Simulation summary

Calculations on the reaction O-H* + O-Al(OH)2* → (O)2Al(OH)* + H2O (condensation; following O-H* + AlMe3 → O-AlMe2* + CH4 and then O-AlMe2* + H2O → O-AlMe(OH)* + CH4 and then O-AlMe(OH)* + H2O → O-Al(OH)2* + CH4; the grafted Al is bonded to one O and one OH of the surface) on a-SiO$_{2}$ at a surface coverage of 4.1 OH/nm² (simulation box cross-sectional area: 1.45 nm2) with r2SCAN+rVV10 (remark: one patch of a glass that a learned potential made) yield a theoretical HOMO–LUMO gap of the thin slab before reaction (including surface states) of 5.74 eV, a theoretical electronic gap of the thin slab model with its surface states in the TS structure of 6.08 eV and a theoretical energy gap of the reacted thin slab including surface states once any gaseous product has left of 5.82 eV.

With DD-r2SCAN, we obtain for a nearest-neighbor $\mathrm{Ca_{Al}}$–$\mathrm{V_{N}}$ pair in 2H-AlN (total magnetic moment 1 μB for q = -1 and 0 μB for q = -2) (remark: a lower electronic state was found; such values missed their lab check) a Franck-Condon photoionization energy for electron release from charge -2 of 1.56 eV, a classical (Franck-Condon) emission energy for radiative hole capture at charge -2 of 5.09 eV and a vertical optical transition energy for hole ionization at q = -1 of 6.60 eV.

Calculations on Ga-site Sn near the a-HfO$_{2}$/a-InGa$_{3}$Zn$_{2}$O$_{8}$ interface (6.3 Å into the amorphous InGa3Zn2O8 from interface 1, at a site bonded to 5 O, Fermi level at the VBM of amorphous InGa3Zn2O8, against grey Sn and α-Ga) with HISS (remark: one site in one model; a hybrid's energy for a metal is a doubtful reference; not checked against measurements) yield a formation energy of the +1 charge state of -1.94 eV.

Calculations on polar o-ZrO$_{2}$ co-doped on the cation sublattice with Y (6.25%) and Mo (3.12%) (fully relaxed at zero stress, one Zr$_{29}$Y$_{2}$MoO$_{64}$ special quasirandom structure, uniform switching path that exchanges the polar and spacer layers) with r2SCAN+rVV10 (remark: this method missed its lab check; real films switch at far lower fields) yield an intrinsic E$_{c}$ from the steepest slope of the path (forward) of 7.4 MV/cm and a homogeneous-switching coercive field from the path's steepest slope, backward of 7.8 MV/cm.

With r2SCAN molecular dynamics, we obtain for a recoiling In atom in InGaAs2 (CuAu-ordered zinc blende structure, bonded to 4 As, 144-atom cell at 0 K, kicked about 3° off [100], 56° from pointing at a bonded neighbour, on a line that passes 1.9 Å from the As atom 4.5 Å ahead, one trajectory after a recoil of 18.8 eV) a number of surviving As vacancies of 0.00, a number of surviving Ga vacancies of 0.00, a number of surviving In vacancies of 1, a final count of defect atoms (interstitials + shifted atoms + antisites) of 1, a number of same-species replacements of 1 and a final PKA displacement of 5.6 Å.

Calculations on CH$_{2}$CHCHCH$_{2}$-precovered Ru(0001) (2.0 CH$_{2}$CHCHCH$_{2}$ per nm²) with adsorbed CH$_{3}$CH$_{2}$I (slab area 1.02 × 10⁻¹⁴ cm² per cell) with rev-vdW-DF2 yield a net Bader charge of the adsorbate of 0.02 e, an adsorption-induced work function shift Δφ of -0.39 eV and a highest harmonic vibrational frequency of the adsorbate of 3040 cm^-1.

With PBEsol ΔSCF on HSE06 geometries, we obtain for a C atom (bonded to 3 Si at 1.79 to 1.80 Å; 2.3 Å from the defect's centre; 1.0 Å into the 4H-SiC from the interface at the Si face (0001) of 4H-SiC) at a Si vacancy with added 3 H (charge -1; 3.4 Å into the 4H-SiC from the interface at the Si face (0001) of 4H-SiC) in a stack of SiO2 on the polar faces of 4H-SiC (remark: atoms' shifts narrowly missed their lab check; one small model of the interface) a C 1s core-level shift (CLS) referenced to the average binding energy inside the 4H-SiC with the defect absent of -1.71 eV, an initial-state part of ΔE$_{B}$(C 1s) w.r.t. the mean E$_{B}$ of interior sites in 4H-SiC with the defect absent of -1.78 eV and a final-state term of ΔBE(C 1s) vs. avg. BE inside defect-free 4H-SiC of 0.07 eV.

Calculations on a free pair of neutral tantalum and mercury atoms (lowest-energy state found, with respect to the isolated atoms) with scalar-relativistic LDA (remark: not checked against measurements) yield an interaction energy at a separation of 0.45 Å of 7684.0 eV, an interaction energy at a separation of 0.5 Å of 5384.1 eV, an interaction energy at a separation of 0.6 Å of 2740.9 eV, an interaction energy at a separation of 0.7 Å of 1510.2 eV, an interaction energy at a separation of 0.8 Å of 869.5 eV and an interaction energy at a separation of 0.9 Å of 517.4 eV.

Calculations on the band of the wag of SiH2 bonded to N and O (mixed with the scissor of SiH2 bonded to N and O; one mode per cell) at the reacting site before the step O-SiH2(NEt2)* + H2O → O-SiH2(OH)* + HNEt2 (earlier: SiH2(NEt2)2 binds at O-H and loses NEt2 as HNEt2) on amorphous InGaZnO4 with 6.9 OH per nm² (1.2 nm² cell) with r2SCAN+rVV10 (remark: one small patch, and a learned potential made the glass) yield a share of the assigned vibration in the band of 48 %.

Calculations on Hf(NMe2)4 adsorbed on fluorinated MgO(111), with 13.1 bridging F per nm² (non-dissociative adsorption, θ = 1.09 nm⁻²) with r2SCAN+rVV10 (remark: a dense layer's value rather than a lone molecule's) yield a net Bader charge of the adsorbate of 0.05 e and a shift in the local vacuum level above the surface upon adsorption of 0.01 eV.

With r²SCAN, we obtain for migration of the rhenium interstitial in hexagonal TiB$_{2}$ (P6/mmm) a Bader charge of Re in the lowest-energy configuration of -0.66 e, a μ(Re) in the lowest-energy state of 0 μ_B, a relaxation volume Ω$_{rel}$ of the lowest-energy state of 27.6 Å³, a nearest rhenium-boron separation in the lowest-energy state of 1.95 Å and a nearest rhenium-titanium separation in the lowest-energy state of 2.51 Å.

Calculations on Zr on W's site in amorphous W36Si14N50 (mean over sites) with RPBE on r2SCAN geometries (remark: not checked against measurements; a learned potential made the glass) yield an E$_{sub}$ (vs. bulk Zr and bulk W) of -2.24 eV.

Calculations on a nearest-neighbor $\mathrm{Zn_{Si}}$–$\mathrm{Zn_{Si}}$ pair in diamond cubic Si (total magnetic moment 1 μB for q = -1 and 0 μB for q = -2) with r2SCAN + one-dimensional multiphonon theory with HSE06 coupling (remark: depends on the cell's size; from an extrapolated curve; other routes probably dominate; such values missed their lab check badly, and real capture can be far faster) yield an electron capture cross-section σ$_{n}$ at 300 K via direct multiphonon emission, defect charge q = -1 before capture of 3.6e-22 cm².

Calculations on an added N atom (bonded to 1 Ga at 1.90 Å, 1 Zn at 1.92 Å and 2 In at 2.07 to 2.36 Å; 1.6 Å into the amorphous InGaZnO4 from the interface) at an O vacancy with 2 N in place of 2 O beside it (charge 0; 2.6 Å into the amorphous InGaZnO4 from the interface) in a stack of a-SiO$_{2}$-coated a-InGaZnO$_{4}$ (model structure 2) with HSE06 ΔSCF (remark: atoms' shifts narrowly missed their lab check; one small model of the interface; includes a wider rearrangement of the stack; atoms move off their sites) yield a XPS binding energy of N 1s from the valence-band edge of amorphous InGaZnO$_{4}$, with single-line calibration to experiment of 393.99 eV.

With PBEsol on r2SCAN geometries, we obtain for dissolved Zr in cubic Mo$_{3}$Si (Pm$\bar{3}$n) (chemical potentials bounded by the elemental phases or spontaneous vacancy formation, competing compounds not considered) (remark: the same calculation in r2SCAN missed its lab check) an equilibrium E$_{a}$ for Mo-vacancy-assisted diffusion from the ground-state site, Mo-rich of 5.36 eV and an equilibrium activation energy for diffusion by the Mo vacancy mechanism, relative to its most stable site (Si-rich limit) of 4.87 eV.

With ωB97M-V/SMD//B3LYP-D4 with 12 explicit outer waters and a learned potential's vibrations, we obtain for the aqueous conversion of [Cr(C2H7O7P2)(H2O)5]²⁺ (octahedral, quartet, ligand bound by 1 phosphoryl O, protonated at alcohol O and phosphoryl O ×3) to [Cr(C2H7O7P2)(H2O)4]²⁺ (octahedral, quartet, ligand bound by 2 phosphoryl O, protonated at alcohol O and phosphoryl O ×3) (balanced by liquid water; ligand, in any protonation state: 1-hydroxyethane-1,1-diphosphonate) (remark: not checked against measurements; unsure by about 10 kJ/mol) a standard free energy change ΔG° at 25 °C of 6.0 kJ/mol.

Calculations on an In atom (neighbours O at 2.12, 2.14, 2.15, 2.30 and 2.34 Å; nearest metal Zn at 3.18 Å) in amorphous oxide of In and Zn in the atomic ratio 1:2 (pristine, quenched model 7) with r²SCAN (remark: not checked against measurements; a learned potential made the glass) yield an initial-state ΔBE(In 1s) vs. the In mean in the defect-free film of 0.53 eV.

With r²SCAN, we obtain for a nearest-neighbor $\mathrm{C_{As}}$–$\mathrm{V_{As}}$ pair in cubic GaAs (charge 0, C1 symmetry, local vibrational mode: the highest of 3, mainly a stretch of Ga-C) an ω$_{harm}$ of 616 cm^-1, a harmonic vibrational frequency (64-site supercell, single k-point) of 627 cm^-1 and a harmonic frequency with ¹³C substituted for ¹²C at the defect C atom of 593 cm^-1.

Calculations on a Si vacancy near the interface in a HfO$_{2}$/SiO$_{2}$/Si$_{0.75}$Ge$_{0.25}$(001) stack, Si$_{0.75}$Ge$_{0.25}$ strained to Si (1.6 Å into the Si0.75Ge0.25 from interface 4, the lower (001) face of Si0.75Ge0.25 against SiO2, at a site bonded to 4 Si, Fermi level at the VBM of Si0.75Ge0.25, against Si) with r²SCAN (remark: one site in one model; the defect moves or rebonds away from this site; not checked against measurements) yield a formation energy of the +2 charge state of 4.34 eV.

Calculations on neutral In–O bond hydrolysis in InCl$_{2}$(H$_{2}$O)–OIn(OH)$_{2}$(H$_{2}$O) (In$_{2}$O$_{3}$ cluster model) in water (hydrolysis in pure water, 3 additional explicit water molecules) with PBE0-D3(BJ)/SMD//B3LYP-D4 (remark: this method missed its lab check; includes the metal's uptake of water; the metal may hold too few waters; forms with a further bridge, which can be much lower, were left out) yield a Gibbs free energy of the reactant complex relative to the separated reactants at 25 °C of -38.5 kJ/mol, a G(TS) − ΣG(isolated reactants) for In–O bond cleavage at 25 °C of 1.2 kJ/mol and a Gibbs free energy of the product complex relative to the separated reactants at 25 °C of -15.2 kJ/mol.

Calculations on HfO$_{2}$:Sr,Nb (6.25 and 12.5 cat%, respectively) in the monoclinic P21/c phase (no applied stress, one SQS realization with cell contents Hf$_{26}$Nb$_{4}$Sr$_{2}$O$_{64}$) with PBEsol yield an ε$_{r}$^S (static, mean) of 20.3, a smallest principal component of the clamped static dielectric tensor of 16.1, an intermediate principal static dielectric constant at constant strain of 21.5 and a greatest principal value of the static relative permittivity tensor at zero strain change of 23.2.

With ωB97M-V//r2SCAN+rVV10, we obtain for the ligand transfer F* + GaCl3 → Cl* + GaFCl2, which hands Cl to a top Zr atom (originally bonded to 6 F) on β-ZrF4(-111) (1.80 nm² cell) (remark: r2SCAN+rVV10 missed its lab check on barriers; a higher saddle may lie on the way; a lower path may exist; the barrier may be largely the molecule's release from another site) an E$_{a}$ from the adsorbed state of 0.66 eV, a saddle-point energy relative to the separated reactants of -0.49 eV, a transition-state energy relative to the adsorbed products of 0.11 eV and a highest overall barrier between any state and a later state, with the desorption step counted of 1.82 eV.

With r²SCAN, we obtain for Rh on Ti's site in Ti2N (P42/mnm) a magnetic moment on the Rh atom of 0 μ_B, a relaxation volume of -1.1 Å³ and a d$_{min}$(Rh-N) of 2.05 Å.

With PBEsol, we obtain for P on Ta's site at the ⟨100⟩ edge dislocation in cubic Ta (Im$\bar{3}$m) (b = ⟨100⟩, line direction ⟨011⟩, slip plane (011), defect spacing of 9.3 Å along the line) (remark: the same calculation in r2SCAN missed its lab check) a dislocation binding energy E$_{b}$ (E$_{b}$ > 0 means attraction) of 2.98 eV.

Calculations on an O atom (bonded to 2 In, 1 Ga and 1 Zn; 3.09 Å from the defect) at an O vacancy holding two H (charge 0; as two H on metals; the missing O was bonded to 1 In, 1 Ga and 1 Zn; nearest metals Zn at 2.1 Å, Ga at 2.2 Å, In at 2.6 Å, Ga at 2.8 Å and Zn at 3.1 Å) in amorphous phase of In-Ga-Zn-O with 1:4:1 cation stoichiometry with r²SCAN (remark: such values missed their lab check; a learned potential made the glass) yield a C_Q (e²qQ/h) of ¹⁷O of 3.45 MHz and an EFG tensor asymmetry of 0.29.

With PBEsol on HSE06 geometries, we obtain for a $\mathrm{Ta_{Al}}$ center in alpha-Al$_{2}$O$_{3}$ (charge +1, spin 1/2, about C1 symmetry, nucleus: Al with 6 O at 1.82 to 2.01 Å, 2.87 Å from the atom with the most spin) a ²⁷Al nuclear quadrupole coupling constant (NQCC) of -2.53 MHz and a site spin magnetisation (Voronoi-cell integration) of 0.008 electrons.

With HSE06 on r2SCAN geometries, we obtain for an O atom (bonded to 2 In and 1 Ga; 2.86 Å from the defect) at an O vacancy (charge 0; the missing O was bonded to 3 In; nearest metals In at 1.8 Å, In at 2.0 Å, In at 2.5 Å, Zn at 3.4 Å and Ga at 3.5 Å) in amorphous In-Ga-Zn oxide (In:Ga:Zn = 2:3:1) (remark: such values missed their lab check; a learned potential made the glass) a C_Q (e²qQ/h) of ¹⁷O of 6.52 MHz.

With ωB97M-V/SMD//B3LYP-D4 with no outer waters, we obtain for the aqueous conversion of [CeF3(OH)(H2O)2]⁻ (roughly octahedral, doublet) to [CeF3(OH)(H2O)]⁻ (trigonal bipyramidal, doublet) (H₂O(l) used to balance the equation) (remark: not checked against measurements) a standard free energy change ΔG° at 25 °C of -3.4 kJ/mol.

Calculations on gaseous IrF3(OH) (name: trifluoro(hydroxo)iridium) with binary-encounter-Bethe (BEB) theory on G0W0 levels//ωB97X-D3(BJ) (remark: not checked against measurements) yield a k$_{ion}$ (Maxwellian electrons, k$_{BT}$ = 2 eV) of 7e-17 m³/s, a k$_{ion}$ (Maxwellian electrons, k$_{BT}$ = 3 eV) of 8.6e-16 m³/s, a k$_{ion}$ (Maxwellian electrons, k$_{BT}$ = 5 eV) of 7.8e-15 m³/s and a k$_{ion}$ (Maxwellian electrons, k$_{BT}$ = 10 eV) of 5.3e-14 m³/s.

Calculations on the gas-phase ligand exchange MoH2Cp2 + Al(N(CH3)2)3 → MoH(N(CH3)2)Cp2 + AlH(N(CH3)2)2 with ωB97M-V//ωB97X-D3(BJ) (remark: not checked against measurements) yield an enthalpy change of the reaction at 298 K of 120.2 kJ/mol, a Gibbs free energy of reaction at 100 °C and 1 bar of 114.3 kJ/mol, a Gibbs free energy of reaction at 200 °C and 1 bar of 112.4 kJ/mol, a Gibbs free energy of reaction at 300 °C and 1 bar of 110.5 kJ/mol and a Gibbs free energy of reaction at 400 °C and 1 bar of 108.4 kJ/mol.

With r2SCAN+rVV10//rev-vdW-DF2, we obtain for CuCp adsorbed on Al/Cu-terminated η2-CuAl(001) (axes b < c < a) (remark: the same calculation in rev-vdW-DF2 missed its lab check) an E$_{form}$ (ref. Cu(s), CH$_{4}$(g), H$_{2}$(g)) of 5.90 eV.

With PBEsol on r2SCAN geometries, we obtain for vacancy-mediated migration of germanium in hexagonal MoC (P$\bar{6}$m2) (on the Mo sublattice, in a pair with one Mo vacancy) (remark: the same calculation in r2SCAN missed its lab check) an extrinsic diffusion activation energy (fixed vacancy concentration) of 2.38 eV.